Formula & Symmetry & Case & Method & Mean distance to the nearest neighbour [Å] & Distance between the film's outermost nuclei [Å] & Shortest distance between two atoms [Å] \\
\hline
W3Cr & Fm-3m & (110) surface, 6.5 Å film & DFT (r2SCAN) & 2.617 & 4.318 & 2.582 \\